DFT results

formula	symmetry	system	lab value	theory	remark	result
orthorhombic KBaAsO$_4$	Pnma	face: (0 1 1)	-	a learned potential, on slabs that it relaxed and DFT didn't	-	area-weighted surface energy of the Wulff shape (MLIP-relaxed slabs, no DFT relaxation) 0.64 J/m2; relative area of the predominant {hkl} family on the equilibrium crystal shape (ECS), from MLIP-optimized slabs without DFT reoptimization 31 %; flatness of the equilibrium crystal shape from slabs relaxed with a machine-learning potential rather than DFT 1.207; elongation of the equilibrium crystal shape from slabs relaxed with a machine-learned potential rather than DFT 1.05; Wulff shape sphericity (MLIP-relaxed slabs, no DFT relaxation) 0.94; area fraction of {011} facets in the Wulff shape (MLIP-relaxed slabs, no DFT relaxation) 2 %
monoclinic titanium gallium silicide Ti$_{16}$GaSi$_{31}$	C2	-	-	r2SCAN	-	calculated density 4.20 g/cm3; formation energy ΔE$_{cp}$ relative to the most competing phases 33 meV per atom; crystal binding energy relative to isolated atoms 5.15 eV atom⁻¹; density of states at the Fermi level 0.37 per eV per atom
orthorhombic BiSbSe$_3$	-	-	-	r²SCAN+rVV10	-	enthalpy of formation -0.4 eV atom⁻¹
lizardite (Mg$_3$Si$_2$O$_5$(OH)$_4$)	P31m	-	density = 2.55 g/cm³ (lizardite)	r²SCAN+rVV10	-	calculated density 2.62 g/cm3; formation energy ΔE$_{cp}$ relative to the most competing phases -6 meV per atom; crystal binding energy relative to isolated atoms 5.24 eV atom⁻¹
monoclinic AlHF$_2$	C2/c	-	-	HSE06	-	theoretical VBM–CBM gap 7.6 eV
tetragonal hafnium manganese silicide Hf$_2$MnSi$_2$	P4/mbm	(201)-oriented surface	-	r2SCAN	-	γ$_{surf}$ 1.9 J/m2
Ti3S	Cmcm	-	-	r2SCAN	-	average volume per atom 15 Å3/atom
Ta$_4$AlC$_3$ MAX phase	-	(10-10)-oriented surface	-	PBEsol	-	WF 3.9 eV
ZnBeTe2	I-42d	-	-	r2SCAN	-	calculated density 5.37 g/cm3; formation energy ΔE$_{cp}$ relative to the most competing phases 7 meV per atom; crystal binding energy relative to isolated atoms 2.96 eV atom⁻¹
monoclinic tin telluride Sn$_2$Te$_5$	C2/m	(10-1)-oriented surface	-	r2SCAN	-	γ$_{surf}$ 0.2 J/m2
Tl2Te3	C2/c	carriers: holes	-	HSE06 with spin-orbit coupling where it matters, at 300 K	-	valence-band DOS effective mass m$_d$* from HSE06 0.80 m₀
triclinic Ga$_9$As$_8$N	P1	-	-	the study of doping limits (r²SCAN, against HSE06's band edges)	-	n-type doping limit below the conduction band minimum -0.20 eV; E$_{pin}$(p-type) − E$_{VBM}$ -0.51 eV; min(n-type doping limit below CBM, p-type doping limit above VBM) -0.51 eV
Lu3AlO6	R-3	-	-	r²SCAN+rVV10	-	m*$_{DOS}$,e 0.40 m₀; hole density-of-states effective mass 6.96 m₀; minimum interband spacing to the next-higher band over near-edge electron states 0.52 eV; lightest principal electron mass 0.41 m₀; electron effective mass in the heaviest direction 0.41 m₀; abs(E$_c$↑ − E$_c$↓) 0.00 eV
Pd13Si2	P-1	-	-	r2SCAN	-	H adsorption energy (r2SCAN) -0.72 eV
orthorhombic Mg$_7$SiN$_6$	Ibam	(233)-oriented surface	-	r2SCAN	perhaps lowered by a distortion	γ$_{surf}$ 1.6 J/m2
rhombohedral praseodymium bismuth oxide Pr$_3$BiO$_6$	R-3	(0001)-oriented surface	-	r2SCAN	may be polar	γ$_{surf}$ 0.9 J/m2